DFT results

compound & symmetry & case & theory & remark & result \\
\hline
ZrAl$_{2}$Si & #139 & - & PBEsol & - & DOS within ~0.2 eV of E$_{F}$ 0.427 states/eV per atom; mean magnitude of the group velocity on the Fermi surface 5.092 10⁵ m/s; G$_{VRH}$ 81.33 GPa; aggregate Young's modulus Y (VRH) 198.7 GPa; elastic modulus C$_{11}$ 217.7 GPa; elastic modulus C$_{12}$ 117.8 GPa \\
Ni$_{2}$SeTe$_{2}$ & #2 & (100) slab, d$_{slab}$ = 10.9 Å & HSE06 & - & DOS within ~0.2 eV of E$_{F}$ 0.392 states/eV per atom \\
WSeTe & #12 & two-dimensional structure, 4-layer stack & vdW-DF & - & DOS within ~0.2 eV of E$_{F}$ 0.258 states/eV per atom \\
BaLa$_{2}$Pt & #166 & (11-20) slab, d$_{slab}$ = 8.4 Å & HSE06 & - & DOS within ~0.2 eV of E$_{F}$ 1.279 states/eV per atom \\
Mg$_{6}$IrPd$_{2}$ & #164 & (0001) slab, d$_{slab}$ = 8.5 Å & r²SCAN & doubtful & DOS within ~0.2 eV of E$_{F}$ 0.393 states/eV per atom \\
SrAg$_{5}$In & #119 & (100) slab, d$_{slab}$ = 7.2 Å & r2SCAN+D4 & - & DOS within ~0.2 eV of E$_{F}$ 0.333 states/eV per atom \\
SrLa4Pt4 & I4/m & (100) surface, 19.1 Å film & HSE06 & - & DOS within ~0.2 eV of E$_{F}$ 0.528 states/eV per atom \\
CaSc$_{4}$Ga$_{5}$ & #123 & (110) slab, d$_{slab}$ = 4.8 Å & PBEsol & - & DOS within ~0.2 eV of E$_{F}$ 0.668 states/eV per atom \\
AgCu & #129 & (100) slab, d$_{slab}$ = 7.1 Å & vdW-DF-C09 & - & DOS within ~0.2 eV of E$_{F}$ 0.330 states/eV per atom \\
CrMo$_{3}$C$_{2}$N$_{2}$ & #156 & - & r²SCAN & - & DOS within ~0.2 eV of E$_{F}$ 0.359 states/eV per atom \\
Pd2NiAu & R-3m & (11-20) surface, 8.3 Å film & PBEsol & - & DOS within ~0.2 eV of E$_{F}$ 1.410 states/eV per atom; spin polarization near the Fermi level -65.77 %; largest atomic spin magnetic moment 0.966 μB \\
TiCoPtGa & - & film with its surfaces parallel to the (100) planes, ca. 10 Å thick, outermost gallium exchanged for lead & PBEsol & - & DOS within ~0.2 eV of E$_{F}$ 0.841 states/eV per atom \\
Mg$_{3}$ScNi$_{4}$ & #123 & (110) slab, d$_{slab}$ = 6.5 Å & GAM & - & DOS within ~0.2 eV of E$_{F}$ 0.612 states/eV per atom \\
Sc$_{2}$Cu$_{2}$Zn & #127 & - & r²SCAN & - & DOS within ~0.2 eV of E$_{F}$ 0.864 states/eV per atom \\
Heusler GdCu$_{2}$In & - & (110) slab, d$_{slab}$ = 4.6 Å & PBEsol+SOC & - & DOS within ~0.2 eV of E$_{F}$ 1.290 states/eV per atom; largest atomic spin magnetic moment 6.706 μB; largest orbital moment magnitude on any atom 0.243 μB \\
Pt$_{3}$Pd$_{2}$ & #139 & (110) slab, d$_{slab}$ = 3.9 Å & HSE06 & - & DOS within ~0.2 eV of E$_{F}$ 1.129 states/eV per atom \\
YbNiC2 & Amm2 & - & LDA & 4f moments left out & DOS within ~0.2 eV of E$_{F}$ 0.156 states/eV per atom; mean magnitude of the group velocity on the Fermi surface 2.189 10⁵ m/s; largest atomic spin magnetic moment 0.000 μB \\
Au$_{4}$Al & #87 & (101) slab, d$_{slab}$ = 11.6 Å & HSE06 & - & DOS within ~0.2 eV of E$_{F}$ 0.253 states/eV per atom \\
Zr$_{2}$TiNbN$_{4}$ & #99 & (110) slab, d$_{slab}$ = 4.4 Å & r²SCAN & - & DOS within ~0.2 eV of E$_{F}$ 0.573 states/eV per atom \\
BaNiSb & #198 & (001) slab, d$_{slab}$ = 10.2 Å & r²SCAN & - & DOS within ~0.2 eV of E$_{F}$ 0.621 states/eV per atom \\
Ta$_{2}$WCo$_{9}$ & - & film with its surfaces parallel to the (0001) planes, ≈12-Å-thick layer, film plane {111} in the underlying cubic frame & OFR2 & - & DOS within ~0.2 eV of E$_{F}$ 1.128 states/eV per atom \\
MgPtAgGa & #216 & (110) slab, d$_{slab}$ = 11.1 Å & MS-PBEl & - & DOS within ~0.2 eV of E$_{F}$ 0.331 states/eV per atom \\
TiMoN & #109 & (110) slab, d$_{slab}$ = 5.9 Å & PBEsol & - & DOS within ~0.2 eV of E$_{F}$ 0.956 states/eV per atom \\
SrNbO$_{3}$ & #167 & (11-20) slab, d$_{slab}$ = 11.4 Å & BEEF-vdW & - & DOS within ~0.2 eV of E$_{F}$ 0.394 states/eV per atom \\